Calculated properties

With r2SCAN0, we obtain for CTiO4 [F-43m] a computed minimum direct energy gap of 6.604 eV.